Simulation summary

According to anisotropic Eliashberg theory in PBEsol, Mg4Hg3Pb intermetallic (No. 229) has a superconducting temperature by anisotropic Eliashberg theory of 1.3 K.